Calculated properties

When holes in the valence band of OsSbSe (space group P21/c) is calculated with r2SCAN with spin–orbit coupling (remark: The undoped crystal's own electrons and holes change the coefficient by 10 μV/K or more up to 10¹⁸ per cm³ at 900 K, and the second set's often at heavier doping and lower temperature too. Those values hang on the gap, and on giving electrons and holes the same relaxation time. r2SCAN usually makes a gap too narrow. HSE06 gives these bands a gap of 1.63 eV), the thermoelectric power at 600 K and a carrier density of 1e+18 cm⁻³ is 734 uV/K, the thermoelectric power at 600 K and a carrier density of 1e+19 cm⁻³ is 536 uV/K, the thermoelectric power at 600 K and a carrier density of 1e+20 cm⁻³ is 340 uV/K and the thermoelectric power at 600 K and a carrier density of 1e+21 cm⁻³ is 153 uV/K.
When strontium cadmium phosphide (SrCd2P2) (space group P-3m1) is calculated with r2SCAN, the wavenumber of the most intense infrared band is 227 cm⁻¹, the IIR of the strongest band is 1633 km/mol, the IR intensity summed over all modes is 2498 km/mol and the max. polar LO freq. is 293 cm⁻¹.
When GaBaTeO6 (space group P-31c) is calculated with r2SCAN, the total magnetic moment per atom is 0.11 μB/atom.
When fergusonite neodymium orthoniobate is calculated with r2SCAN, the highest lattice vibrational frequency is 837 cm⁻¹, the zone-center wavenumber νLO of the highest longitudinal mode is 837 cm⁻¹, the mean phonon frequency is 353 cm⁻¹, the θD (from mean phonon frequency) is 677 K, the largest frequency gap in the phonon band structure is 86 cm⁻¹ and the zero-point vibrational energy is 65.6 meV atom⁻¹.
When CuAlTe2 (space group I-42d) (at 600 K) is calculated with r2SCAN+rVV10, the lattice thermal conductivity κL is 4.7 W m-1 K-1, the lattice thermal conductivity without isotope scattering is 4.7 W m-1 K-1, the κph with boundary scattering for 100 nm grains is 2.5 W m-1 K-1, the lattice heat diffusivity is 3.1 mm²/s, the isochoric heat capacity Cv is 1.51 MJ/(m³ K) and the mode-heat-capacity-weighted average anharmonic linewidth as a percentage of frequency is 3.0.
We ran r2SCAN with spin–orbit coupling on holes in the valence band of cesium silver chloride (CsAgCl3) (space group I4/mmm) (remark: The undoped crystal's own electrons and holes change the coefficient by 10 μV/K or more up to 10²¹ per cm³ at 300 K, up to 10²¹ at 600 K and up to 10²¹ at 900 K, and the second set's often at heavier doping and lower temperature too. Those values, of which some even have their sign reversed, hang on the overlap, and on giving electrons and holes the same relaxation time. r2SCAN can close a real gap. HSE06 gives these bands no gap) and found that its maximum power factor per unit relaxation time (PF/τ) at 300 K is 0.064 ×10¹⁰ W/(m K² s), its maximum power factor per unit relaxation time (PF/τ) at 600 K is 0.73 ×10¹⁰ W/(m K² s) and its maximum power factor per unit relaxation time (PF/τ) at 900 K is 1.4 ×10¹⁰ W/(m K² s).
When mobile electrons in ordered CdTe0.75Se0.25 (space group P-43m) is calculated with r2SCAN with spin–orbit coupling, the thermoelectric power at 300 K and a carrier density of 1e+18 cm⁻³ is -194 uV/K and the thermoelectric power at 300 K and a carrier density of 1e+19 cm⁻³ is -64 uV/K.
When cesium palladium carbide (Cs2PdC2) (space group P-3m1) is calculated with r2SCAN with spin–orbit coupling, the intrinsic σ/τ along the a axis at 900 K is 7.7e-05 ×10¹⁸ per Ω m s and the conductivity-to-relaxation-time ratio (undoped, c direction, 900 K) is 0.00091 ×10¹⁸ per Ω m s.